Calculated properties

Compound	Space group	Functional	States at the Fermi level [per eV per atom]
WNi6Rh	I4/mmm	r²SCAN	1.01
Ge₄MgPd₃Sr₂	#115	r²SCAN	0.48
Bi₂PtTi₄	#140	r²SCAN	0.54
Ag₅F₅O	#12	r²SCAN	0.30
BaGa₂Sn₄	#65	r²SCAN	0.44
CoGaNd	#62	r²SCAN	0.53
B₆Pd₁₂Sr	#166	r²SCAN	0.34
CHf₄NP₂	#164	r²SCAN	0.33
AlSr₂Zn₅	#63	r²SCAN	0.56
Cu7In3	P-1	r²SCAN	0.23
Li4Cu3AcF12	Im-3	r2SCAN+U	0.76
In₆Mg₅Y	#71	r²SCAN	0.39
Pd₃Rh₂Sc₄	#164	r²SCAN	0.52
Ge₂NiRhSr	#129	r²SCAN	0.41
Hf₅Sn₄	#193	r²SCAN	0.41
Sc5AlSb2	I4/mcm	r²SCAN	0.67
Cu₃ZnZr₈	#123	r²SCAN	0.67
Al₈Sc₃Ti	#160	r²SCAN	0.42
In₃PtSi₂Y₃	#189	r²SCAN	0.48
Fe₃Si₄V	#146	r²SCAN	0.45
Ba2AgGa7	P-4m2	r²SCAN	0.34
Zr5AlPb3	P63/mcm	r²SCAN	0.63
BaLa₄Se₅	#12	r2SCAN+rVV10	0.53
FeGdSb₃	#57	r²SCAN	0.37
Ca3Pd4Sn2P2	P-3m1	r²SCAN	0.23
AgBiPt	#216	r²SCAN	0.39
NbNiSn	#216	r²SCAN	1.12
HfLaRh₂	#63	r²SCAN	0.58
InPt₂SrZn	#119	r²SCAN	0.39
Cu₄MgPd₅	#123	r²SCAN	0.26
Y2InGa9	P4/mmm	r²SCAN	0.43
ScTi₂Zr₂	#127	r²SCAN	1.20